Task: estimate the r2SCAN+rVV10 result for Br8 Cd1 Rb3 Tl3 (space group R-3m).
Answer: energy above hull 51 meV/atom, cohesive energy 2.87 eV/atom, density 4.57 g/cm³ and formation energy with spin-orbit coupling -1.316 eV/atom